Ru (space group P63/mmc), Ti-F pair (Ti on Ru's site and F off-centre on a vacant Ru site), 96-site supercell, 1.95 Å apart, on lattice sites 2.71 Å apart, sharing 4 host neighbours, F beside 4 Ru
functional: PBEsol on rescaled r2SCAN geometries
remark: the same calculation in r2SCAN missed its lab check on indium's pairs in Cu and Ag; may include binding to the vacancy beside F; the interaction reaches far, so further shells and periodic images may matter
binding energy (positive if they attract): 0.740 eV